Computed values

1. α-quartz SiO2 (space group P3221), Al on Si's site next to interstitial H, charge -1, spin 1/2, about C1 symmetry, nucleus: O with 1 Si at 1.57 Å and 1 Al at 1.73 Å, 2.24 Å from the atom with the most spin: r²SCAN on HSE06 geometries (remark: this charge is never the stable one; in a test radical the isotropic part was over 25% off the all-electron value) isotropic ¹⁷O HFCC -50.8 MHz, A_dip(¹⁷O) (A∥ = A_iso + 2A_dip) -6.48 MHz
2. monoclinic HfO2, C dopant on an O site (C_O), charge +1, spin 1/2, on the O site with 3 Hf at a mean 2.08 Å, about C1 symmetry, nucleus: O with 4 Hf at 2.12 to 2.24 Å, 2.68 Å from the atom with the most spin: DFT-HSE06 isotropic ¹⁷O HFCC -5.74 MHz, A_dip(¹⁷O) (A∥ = A_iso + 2A_dip) -2.02 MHz, ¹⁷O quadrupolar coupling constant C_Q -0.86 MHz, quadrupole asymmetry parameter 0.46, atomic spin population (Voronoi partitioning) 0.014 electrons, PAW-sphere s spin population of the atom 0.001 electrons